Simulation summary

| compound | case | theory | remark | isotropic HFCC for lanthanum-139 [MHz] | axial component T of the ¹³⁹La A-tensor (A∥ = a_iso + 2T) [MHz] |
|---|---|---|---|---|---|
| hexagonal La₂O₃ | V(O)–N(O) center, charge 0, spin 1/2, on the O site with 6 La at a mean 2.73 Å and the O site with 4 La at a mean 2.39 Å, about Cs symmetry, nucleus: La with 1 N at 2.33 Å and 5 O at 2.33 to 2.84 Å, 4.09 Å from the atom with the most spin, mean of 2 alike | r2SCAN on HSE06 geometries | the isotropic part lacks core polarization | 125 | 19.2 |